First-principles data

Task: estimate the MPB, on r²SCAN with the gap of HSE06 result for LiBePS4 (I-4).
Answer: shortest wavelength with anomalous dispersion in a waveguide 645 nm